Calculated properties

ScZrOs$_2$ (Fm$\bar{3}$m)
functional: phonons alone in PBEsol, at 300 K, with spin-orbit coupling
phonon-limited resistivity at 300 K, with spin-orbit coupling: 8.50 μΩ cm
mean free path of electrons at 300 K, with spin-orbit coupling: 15.3 nm

IrGe (Pnma)
functional: phonons alone in PBEsol, at 300 K, with spin-orbit coupling
phonon-limited resistivity at 300 K, with spin-orbit coupling: 43.67 μΩ cm
mean free path of electrons at 300 K, with spin-orbit coupling: 2.9 nm

Hf$_6$C (P$\bar{3}$m1)
functional: phonons alone in PBEsol, at 300 K, with spin-orbit coupling
phonon-limited resistivity at 300 K, with spin-orbit coupling: 42.42 μΩ cm
mean free path of electrons at 300 K, with spin-orbit coupling: 4.5 nm

ScHfN$_2$ (R$\bar{3}$m)
functional: phonons alone in PBEsol, at 300 K, with spin-orbit coupling
phonon-limited resistivity at 300 K, with spin-orbit coupling: 10.13 μΩ cm
mean free path of electrons at 300 K, with spin-orbit coupling: 10.5 nm